Computed values

r2SCAN with a full core hole gives an O atom (neighbours Ga at 1.85 Å (which has 4 O), Zn at 2.06 Å (5 O), In at 2.18 Å (5 O); 1.74 Å from the defect) at an O vacancy (charge +2; the missing O was bonded to 2 In and 2 Zn; nearest metals In at 2.0 Å, Zn at 2.5 Å, In at 2.6 Å, Zn at 3.1 Å and Zn at 3.3 Å) in a-InGaZnO4 (low density, 5.53 g/cc) (remark: such values missed their lab check; a learned potential made the glass; includes a lasting rearrangement of the glass) an E_onset(with defect) − E_onset(without defect) for the same atom's O K-edge absorption of -0.57 eV and a shift of the intensity-weighted mean energy of the O K-edge absorption vs. the same atom with the defect absent of -0.29 eV.

LAK with a full core hole on r2SCAN geometries gives a hydroxyl's O at interstitial H (charge +1) in amorphous oxide with a metal composition of In:Ga:Zn = 4:1:1 (remark: such values missed their lab check; a learned potential made the glass; some sites aren't minima in HSE06; some sites include a lasting rearrangement of the glass) an O K-edge absorption onset shift relative to the same atom without the defect, maximum over 30 sites of 2.44 eV, a standard deviation (1σ) of the O K-edge absorption onset shift over 30 sites of 0.35 eV, a shift of the O K-edge absorption onset relative to the same atom without the defect, mean over the 4 sites bonded to 2 In of 2.05 eV, an E_onset(defect) − E_onset(defect-free) for the O K edge of the same atom, averaged over the 4 sites bound to 2 In and 1 Ga of 2.01 eV, an E_onset(defect) − E_onset(defect-free) for the O K edge of the same atom, averaged over the 6 sites bound to 2 In and 1 Zn of 1.92 eV and a shift of the O K-edge absorption onset relative to the same atom without the defect, mean over the 11 sites bonded to 3 In of 1.97 eV.

r2SCAN with half a core hole gives an O atom (neighbours Zn at 1.87 Å (which has 4 O), Zn at 1.88 Å (4 O), Zn at 1.93 Å (4 O); 2.94 Å from the defect) at an O vacancy (charge 0; the missing O was bonded to 2 In and 1 Zn; nearest metals In at 2.0 Å, In at 2.1 Å, Zn at 2.6 Å, Zn at 2.8 Å and Zn at 3.4 Å) in amorphous indium zinc oxide with an atomic In:Zn ratio of 1:3 (remark: such values missed their lab check; a learned potential made the glass; it may ionize in a larger cell) an E_onset(with defect) − E_onset(without defect) for the same atom's O K-edge absorption of -0.13 eV and a shift of the intensity-weighted mean energy of the O K-edge absorption vs. the same atom with the defect absent of -0.07 eV.

r2SCAN with a full core hole gives an O atom (neighbours Zn at 1.95 Å (which has 4 O), In at 2.07 Å (5 O), In at 2.14 Å (6 O), In at 2.25 Å (5 O); 2.55 Å from the defect) at an O vacancy (charge 0; the missing O was bonded to 3 In and 1 Zn; nearest metals Zn at 1.6 Å, In at 2.0 Å, In at 2.0 Å, In at 2.9 Å and In at 3.1 Å) in amorphous indium zinc oxide with an atomic In:Zn ratio of 1:1 (remark: such values missed their lab check; a learned potential made the glass) an E_onset(with defect) − E_onset(without defect) for the same atom's O K-edge absorption of -0.35 eV and a shift of the intensity-weighted mean energy of the O K-edge absorption vs. the same atom with the defect absent of 0.03 eV.

r2SCAN with half a core hole gives an O atom (neighbours In at 2.04 Å (which has 5 O), In at 2.07 Å (5 O), In at 2.10 Å (5 O); 2.58 Å from the defect) at an O vacancy (charge +2; the missing O was bonded to 3 In and 1 Ga; nearest metals In at 2.4 Å, In at 2.5 Å, Ga at 2.7 Å, In at 2.7 Å and Ga at 3.2 Å) in amorphous indium gallium oxide with an atomic In:Ga ratio of 1:1 (remark: such values missed their lab check; a learned potential made the glass; the structure isn't a minimum in HSE06) an E_onset(with defect) − E_onset(without defect) for the same atom's O K-edge absorption of -0.47 eV and a shift of the intensity-weighted mean energy of the O K-edge absorption vs. the same atom with the defect absent of -0.24 eV.

r2SCAN with half a core hole predicts that an O atom (of a hydroxyl; neighbours Ga at 1.87 Å (which has 4 O), In at 2.17 Å (6 O); H at 0.983 Å; 0.98 Å from the defect) at interstitial H (charge +1; as a hydroxyl; nearest metals Ga at 2.3 Å, In at 2.6 Å, In at 2.8 Å, Ga at 3.1 Å and In at 3.2 Å) in amorphous oxide with a metal composition of In:Ga:Zn = 2:1:1 (remark: such values missed their lab check; a learned potential made the glass; includes a lasting rearrangement of the glass) has an E_onset(with defect) − E_onset(without defect) for the same atom's O K-edge absorption of 2.84 eV and a shift of the intensity-weighted mean energy of the O K-edge absorption vs. the same atom with the defect absent of 1.68 eV.

r2SCAN with a full core hole gives an O atom (of a hydroxyl; neighbours Zn at 2.00 Å (which has 4 O), In at 2.17 Å (6 O), In at 2.24 Å (6 O); H at 1.020 Å; 1.02 Å from the defect) at interstitial H (charge +1; as a hydroxyl; nearest metals Zn at 2.3 Å, Zn at 2.4 Å, In at 2.4 Å, Zn at 2.4 Å and In at 2.8 Å) in amorphous indium zinc oxide with an atomic In:Zn ratio of 1:2 (remark: such values missed their lab check; a learned potential made the glass) an E_onset(with defect) − E_onset(without defect) for the same atom's O K-edge absorption of 1.77 eV and a shift of the intensity-weighted mean energy of the O K-edge absorption vs. the same atom with the defect absent of 1.31 eV.

LAK with a full core hole on r2SCAN geometries predicts that an O atom (neighbours Ga at 1.88 Å (which has 5 O), Ga at 1.89 Å (5 O), Ga at 1.98 Å (4 O); 2.93 Å from the defect) at an O vacancy (charge 0; the missing O was bonded to 3 Ga; nearest metals Ga at 1.4 Å, Ga at 1.7 Å, Ga at 2.8 Å, Ga at 3.1 Å and Ga at 3.3 Å) in amorphous indium gallium oxide with an atomic In:Ga ratio of 1:5 (remark: such values missed their lab check; a learned potential made the glass; includes a lasting rearrangement of the glass) has an E_onset(with defect) − E_onset(without defect) for the same atom's O K-edge absorption of -0.75 eV and a shift of the intensity-weighted mean energy of the O K-edge absorption vs. the same atom with the defect absent of 0.09 eV.

r2SCAN with a full core hole predicts that an O atom (of a hydroxyl; neighbours Zn at 1.97 Å (which has 4 O), In at 2.11 Å (5 O); H at 0.967 Å; 0.97 Å from the defect) at interstitial H (charge +1; as a hydroxyl; nearest metals Zn at 2.5 Å, In at 2.6 Å, Ga at 2.6 Å, In at 3.3 Å and Ga at 3.4 Å) in amorphous oxide with a metal composition of In:Ga:Zn = 4:2:3 (remark: such values missed their lab check; a learned potential made the glass; includes a lasting rearrangement of the glass) has an E_onset(with defect) − E_onset(without defect) for the same atom's O K-edge absorption of 1.29 eV and a shift of the intensity-weighted mean energy of the O K-edge absorption vs. the same atom with the defect absent of 0.76 eV.

r2SCAN with half a core hole predicts that an O atom (neighbours Ga at 2.07 Å (which has 4 O), In at 2.16 Å (4 O), In at 2.18 Å (5 O), Zn at 2.18 Å (5 O); 2.15 Å from the defect) at an O vacancy (charge 0; the missing O was bonded to 2 In and 1 Ga; nearest metals In at 1.6 Å, Ga at 1.7 Å, In at 2.4 Å, Zn at 3.3 Å and In at 3.6 Å) in amorphous oxide with a metal composition of In:Ga:Zn = 5:1:6 (remark: such values missed their lab check; a learned potential made the glass; it may ionize in a larger cell) has an E_onset(with defect) − E_onset(without defect) for the same atom's O K-edge absorption of -0.26 eV and a shift of the intensity-weighted mean energy of the O K-edge absorption vs. the same atom with the defect absent of -0.60 eV.

LAK with a full core hole on r2SCAN geometries predicts that an O atom (neighbours Ga at 1.89 Å (which has 6 O), In at 2.23 Å (6 O), In at 2.26 Å (6 O), In at 2.28 Å (4 O); 3.51 Å from the defect) at an O vacancy (charge 0; the missing O was bonded to 2 In and 2 Ga; nearest metals In at 1.7 Å, Ga at 1.7 Å, In at 2.1 Å, Ga at 2.9 Å and Ga at 3.6 Å) in amorphous indium gallium oxide with an atomic In:Ga ratio of 2:1 (remark: such values missed their lab check; a learned potential made the glass; includes a lasting rearrangement of the glass) has an E_onset(with defect) − E_onset(without defect) for the same atom's O K-edge absorption of -0.50 eV and a shift of the intensity-weighted mean energy of the O K-edge absorption vs. the same atom with the defect absent of 0.14 eV.

r2SCAN with half a core hole gives an O atom (neighbours Ga at 1.90 Å (which has 4 O), Zn at 1.97 Å (4 O), Zn at 2.03 Å (3 O), In at 2.17 Å (5 O); 2.61 Å from the defect) at an O vacancy (charge 0; the missing O was bonded to 1 Ga and 3 Zn; nearest metals Ga at 1.6 Å, Zn at 1.7 Å, Zn at 1.8 Å, Zn at 2.7 Å and Zn at 3.0 Å) in amorphous In-Ga-Zn oxide (In:Ga:Zn = 1:3:6) (remark: such values missed their lab check; a learned potential made the glass) an E_onset(with defect) − E_onset(without defect) for the same atom's O K-edge absorption of -0.20 eV and a shift of the intensity-weighted mean energy of the O K-edge absorption vs. the same atom with the defect absent of -0.11 eV.

r2SCAN with half a core hole gives an O atom (neighbours Ga at 1.91 Å (which has 3 O), In at 2.09 Å (6 O), In at 2.10 Å (6 O); 3.18 Å from the defect) at an O vacancy (charge 0; the missing O was bonded to 1 In and 2 Ga; nearest metals Ga at 1.5 Å, Ga at 1.8 Å, In at 2.9 Å, In at 2.9 Å and Zn at 3.2 Å) in amorphous oxide with a metal composition of In:Ga:Zn = 1:2:1 (remark: such values missed their lab check; a learned potential made the glass) an E_onset(with defect) − E_onset(without defect) for the same atom's O K-edge absorption of -0.49 eV and a shift of the intensity-weighted mean energy of the O K-edge absorption vs. the same atom with the defect absent of 0.02 eV.

LAK with a full core hole on r2SCAN geometries predicts that an O atom (of a hydroxyl; neighbours Ga at 1.89 Å (which has 4 O), Zn at 1.96 Å (4 O); H at 0.988 Å; 0.99 Å from the defect) at interstitial H (charge +1; as a hydroxyl; nearest metals Ga at 2.3 Å, Zn at 2.6 Å, Ga at 2.7 Å, Zn at 2.9 Å and Zn at 3.1 Å) in amorphous Ga-Zn oxide (Ga:Zn = 1:5) (remark: such values missed their lab check; a learned potential made the glass) has an E_onset(with defect) − E_onset(without defect) for the same atom's O K-edge absorption of 1.96 eV and a shift of the intensity-weighted mean energy of the O K-edge absorption vs. the same atom with the defect absent of 0.75 eV.

r2SCAN with a full core hole gives the O atom (of those within 4 Å) whose 1s level changes most at an O vacancy (charge +2) in amorphous indium zinc oxide with an atomic In:Zn ratio of 2:1 (remark: such values missed their lab check; a learned potential made the glass; some sites aren't minima in HSE06; some sites include a lasting rearrangement of the glass) a shift of the O K-edge absorption onset relative to the same atom without the defect, mean over the 4 sites bonded to 3 In of -0.30 eV, an E_onset(defect) − E_onset(defect-free) for the O K edge of the same atom, averaged over the 9 sites bound to 3 In and 1 Zn of -0.14 eV, a shift of the O K-edge absorption onset relative to the same atom without the defect, mean over the 12 sites bonded to 4 In of -0.31 eV, a site-averaged oxygen K-edge X-ray absorption centroid shift (35 sites, each referenced to the same atom without the defect) of -0.13 eV, a defect-induced shift of the O K-edge XAS centroid for the same atom (lowest of 35 sites) of -0.75 eV and a maximum signed shift among 35 sites of the O K-edge NEXAFS centroid from that of the same atom in the defect-free cell of 0.42 eV.

r2SCAN with half a core hole gives an O atom (neighbours Zn at 1.88 Å (which has 4 O), Zn at 1.89 Å (3 O), Zn at 1.91 Å (4 O); 3.21 Å from the defect) at an O vacancy (charge 0; the missing O was bonded to 1 Ga and 3 Zn; nearest metals Zn at 1.6 Å, Zn at 1.7 Å, Ga at 1.8 Å, Zn at 2.3 Å and Zn at 3.5 Å) in amorphous Ga-Zn oxide (Ga:Zn = 1:2) (remark: such values missed their lab check; a learned potential made the glass) an E_onset(with defect) − E_onset(without defect) for the same atom's O K-edge absorption of -0.21 eV and a shift of the intensity-weighted mean energy of the O K-edge absorption vs. the same atom with the defect absent of 0.12 eV.

LAK with a full core hole on r2SCAN geometries predicts that an O atom (of a hydroxyl; neighbours Ga at 1.83 Å (which has 4 O), Ga at 2.06 Å (5 O); H at 0.973 Å; 0.97 Å from the defect) at interstitial H (charge +1; as a hydroxyl; nearest metals Ga at 2.4 Å, Zn at 2.6 Å, Ga at 2.6 Å, Zn at 3.1 Å and Ga at 3.1 Å) in amorphous Ga-Zn oxide (Ga:Zn = 5:1) (remark: such values missed their lab check; a learned potential made the glass; includes a lasting rearrangement of the glass) has an E_onset(with defect) − E_onset(without defect) for the same atom's O K-edge absorption of 1.52 eV and a shift of the intensity-weighted mean energy of the O K-edge absorption vs. the same atom with the defect absent of 1.08 eV.

r2SCAN with half a core hole gives an O atom (of a hydroxyl; neighbours Zn at 2.05 Å (which has 5 O), In at 2.16 Å (6 O), In at 2.63 Å (6 O); H at 0.975 Å; 0.97 Å from the defect) at interstitial H (charge +1; as a hydroxyl; nearest metals Zn at 2.4 Å, Ga at 2.5 Å, In at 2.6 Å, In at 2.9 Å and Ga at 3.0 Å) in amorphous oxide with a metal composition of In:Ga:Zn = 3:2:1 (remark: such values missed their lab check; a learned potential made the glass) an E_onset(with defect) − E_onset(without defect) for the same atom's O K-edge absorption of 1.81 eV and a shift of the intensity-weighted mean energy of the O K-edge absorption vs. the same atom with the defect absent of 1.38 eV.

LAK with a full core hole on r2SCAN geometries gives an O atom (neighbours Ga at 1.78 Å (which has 4 O), In at 1.97 Å (4 O); 2.92 Å from the defect) at an O vacancy (charge 0; the missing O was bonded to 2 In and 1 Ga; nearest metals In at 1.8 Å, Ga at 1.8 Å, In at 2.5 Å, Ga at 3.6 Å and Ga at 3.6 Å) in amorphous indium gallium oxide with an atomic In:Ga ratio of 1:2 (remark: such values missed their lab check; a learned potential made the glass) an E_onset(with defect) − E_onset(without defect) for the same atom's O K-edge absorption of -0.48 eV and a shift of the intensity-weighted mean energy of the O K-edge absorption vs. the same atom with the defect absent of 0.25 eV.